First-principles data

tetragonal NiCu2Zn3 (P4/mmm, no. 123) | PBEsol | c33 166.1 GPa | c44 93.37 GPa | VRH Poisson's ratio 0.341 | longitudinal wave velocity of the polycrystalline aggregate 4.946 km s⁻¹ | S-wave velocity of the polycrystalline material 2.429 km s⁻¹ | ΘD (elastic) 354.4 K
tetragonal KHBr2 (I4/mcm, no. 140), sulfur incorporated on the bromine sublattice (S_Br), 1 in 16 | PBEsol | ΔE_sub 2.39 eV
Sc4Ru3Si, thin film exposing the (110) face, about 9 Å thick (on the ordered crystal's own axes) | HSE03 | workfunction 4.05 eV
NiFe, (110) film, about 9 Å thick ({100} on the underlying cubic axes), with Co for the outermost Fe | vdW-DF-cx | calculated E_gap 0.00 eV
Ga2AsSb (Pmn21), (100) surface, 4.2 Å film | HSE06 | ionisation energy 5.42 eV
Ti2AlC MAX phase, silicon incorporated on the titanium sublattice (Si_Ti), 1 in 16 | PBEsol | DOS within ~0.4 eV of EF 0.399 states/eV per atom
monoclinic In3Ga3S2Te4 (Cm, no. 8) | PET-MAD-S 1.6+D3(BJ) (machine-learned potential) | cell volume per atom 30.6 Å3/atom
CsSrF3 (P4/mbm), neutral Cs interstitial, 30-atom cell | r2SCAN | maximum host-atom displacement 1.457 Å